Calculated properties

DFT-r2SCAN run on NaRuO3 [R-3c] (remark: not the ground state) finished: density = 5.277 g/cm³, mean distance to the nearest neighbour = 2.003 Å, lattice constant a = 5.367 Å, lattice constant c = 13.02 Å, mean distance from the Na site to its 3 nearest neighbours = 2.264 Å
PBEsol+DMFT run on GdCu2O4 [I4_1/a] finished: largest lasting moment of a d shell in the paramagnet = 0.318 μB, largest instantaneous moment of a d shell = 0.863 μB, mass enhancement of the quasiparticles = 2.090
r2SCAN+SOC run on Co2NiGa [P4/mmm] finished: magnetic moment = 0.81 μB per atom
HISS run on In4NP2As [I-42m] (remark: doubtful: it includes the strain energy of another functional's geometry) finished: energy relative to the Pmm2 order with 29% unlike pairs = -25.53 meV/atom
DFT-r2SCAN run on Cu2Al3 [P-3m1], (10-10)-plane biaxial strain: +0.8% finished: density of states within about 0.2 eV of the Fermi level = 0.223 states/eV per atom, energy relative to the unstrained cell = 1.248 meV/atom, mean in-plane stress, positive in tension = 1.813 GPa
SevenNet-0+D3(BJ) (machine-learned potential) run on SnSc2Se2Te2 [C2], C2 ordered phase finished: formation energy = -1.07 eV per atom
PET-OMat-S (machine-learned potential) run on Co2Ti3Al3 [P4/mmm] finished: lowest optical phonon at the zone centre (negative if imaginary) = 94.66 cm⁻¹
DFT (LDA) run on PdPtAu7 [P-31m] finished: density of states within about 0.4 eV of the Fermi level = 0.412 states/eV per atom
PET-OMat-S (machine-learned potential) run on MnFe2Ga3 [Cmmm] finished: bulk modulus = 105 GPa
DFT-HSE06 run on CdZn5S6 [R3], uniaxial strain ∥ [11-20]: +3% finished: calculated smallest direct gap = 2.978 eV, energy relative to the unstrained cell = 4.611 meV/atom, uniaxial stress, positive in tension = 2.528 GPa
PET-OMat-S (machine-learned potential) run on ZrCo5 [F-43m] (remark: without LO-TO splitting) finished: highest zone-center phonon = 343 cm⁻¹
mTASK run on KBe2F5 [C2] finished: calculated smallest direct gap = 12.73 eV
rev-vdW-DF2 run on Ac4SiGeI4 [P2/m] finished: volume = 40.7 Å³ per atom
DFT-HSE06 run on BiAsTe [Pnma], on the lattice of BiAsSe finished: calculated band gap = 0.00 eV
MN12-SX run on Al2SeSCl2 [Pm], ε = +2.4% along [010], all other strain components zero finished: calculated smallest direct gap = 4.760 eV, hole mass (harmonic mean over directions) = 2.103 m_e, median energy of the optical transitions = 8.869 eV
GFN1-xTB (tight binding) run on Al3PAs2 [Immm] finished: volume = 16.7 Å³ per atom
PET-OMat-S (machine-learned potential) run on NbCoCu4 [F-43m], constrained to the NbIrCu4 lattice finished: bulk modulus = 146 GPa
r2SCAN+D3(BJ) run on Hf4ZrTiS2Se10 [P1], (001)-plane biaxial strain: +3% finished: longest distance from Zr to its first shell of neighbours = 2.708 Å, strain normal to the (001) plane = -1.354 %
DFT (LDA) run on C18H8B2N4O4 [P-1], under an applied pressure of 2 GPa (remark: doubtful) finished: hole mass (harmonic mean over directions) = 0.900 m_e
DFT-r2SCAN run on CuBSSe [Cc], (100)-plane biaxial strain: +1.6% finished: volume = 15.8 Å³ per atom
DFT-PBEsol run on MoRu3Si2 [P4/mmm] finished: elastic constant C33 = 460.6 GPa, elastic constant C44 = 124.4 GPa, Poisson's ratio (Hill average) = 0.294, longitudinal speed of sound in a polycrystal = 7.001 km/s, transverse speed of sound in a polycrystal = 3.779 km/s, elastic Debye temperature = 534.7 K
DFT-PBEsol run on ScZr2Rh4Zn [R-3m], (11-20)-plane biaxial strain: -3% finished: density of states within about 0.2 eV of the Fermi level = 0.578 states/eV per atom, energy relative to the unstrained cell = 24.50 meV/atom, mean in-plane stress, positive in tension = -8.637 GPa
DFT-PBEsol run on NaCuSe [Cmme], (001)-plane biaxial strain: +2% finished: lattice constant a = 6.984 Å, lattice constant b = 8.710 Å, lattice constant c = 4.779 Å, density = 3.782 g/cm³, mean distance to the nearest neighbour = 2.487 Å, shortest distance from Cu to its first shell of neighbours = 2.254 Å
vdW-DF-C09 run on VSn2Se6 [C2/m], uniaxial strain ∥ [010]: +3% finished: density of states within about 0.2 eV of the Fermi level = 0.560 states/eV per atom, spin polarisation near the Fermi level = 77.82 %, largest spin moment on one atom = 1.327 μB